DFT-PBEsol predicts that trigonal Pb2SiGe3 [P3m1] has an E_f of 0.23 eV/atom.
DFT-PBEsol predicts that hexagonal InAlO3 [P6_3/mmc] (P = 4.5 GPa) has a calculated minimum direct energy gap of 2.766 eV.
DFT-PBEsol gives InGa2AlSb4 [Pmm2] a cell volume per atom of 30.1 Å³ per atom.
PBE+D3(BJ) predicts that a sheet of Al4TeSSe2 (remark: doubtful) has an ionization potential of 5.30 eV.